Calculated properties

## Ac2Ce2O7 (No. 227), calculated at 300 K
r²SCAN results
50% thermal conductivity accumulation frequency: 38 1/cm
90% thermal conductivity accumulation frequency: 115 1/cm

## In3AgP2Te2 (No. 115)
r²SCAN+rVV10 and r²SCAN results
maximum thickness-shear electromechanical coupling coefficient k²: 0.1 %
highest e_31,f under substrate clamping: 0.09 C m⁻²
max. energy harvesting FoM: 0.1 GPa

## calcium borohydride borate (Ca3(BH4)3(BO3)) (No. 36)
r²SCAN results
elastic tensor component C44: 20.8 GPa
elastic tensor component C55: 23.1 GPa
elastic tensor component C66: 25.3 GPa

## As2P (No. 8)
r²SCAN+rVV10 and r²SCAN results
wavenumber ν̃ of the most intense IR line: 317 1/cm
highest infrared intensity among the vibrational modes: 11.8 km/mol
total infrared intensity: 35.7 km/mol
highest polar LO phonon frequency: 384 1/cm

## EuSeO3Cl (No. 62)
r²SCAN results
per-axis rms displacement of Eu atoms from equilibrium at 0 K: 0.036 Å
per-axis rms displacement of Se atoms from equilibrium at 0 K: 0.042 Å
per-axis rms displacement of Cl atoms from equilibrium at 0 K: 0.071 Å
per-axis rms displacement of O atoms from equilibrium at 0 K: 0.068 Å

## Ni3Zn2O8 (No. 12), calculated at 300 K
r²SCAN+U results
50% thermal conductivity accumulation frequency: 69 1/cm
90% thermal conductivity accumulation frequency: 221 1/cm

## La3Ni4Ga2 (C2/m)
r²SCAN results
temperature coefficient of resistance (TCR) at 300 K: 0.35 % per K
77 K resistivity: 20 micro-ohm cm
resistivity of a 8 nm nanowire along the most favorable of the three axes at 300 K: 79 micro-ohm cm
300 K current-weighted mean free path of conduction electrons: 2.0 nm
Drude relaxation time at 300 K: 6.1 fs
κ_el at 300 K from the Wiedemann–Franz relation: 7.4 W/(m·K)

## Cu2BaO2 (No. 141), holes
r²SCAN + spin-orbit coupling results
maximum PF/τ at 300 K: 5.4 ×10¹⁰ W/(m K² s)
maximum PF/τ at 600 K: 13 ×10¹⁰ W/(m K² s)
maximum PF/τ at 900 K: 20 ×10¹⁰ W/(m K² s)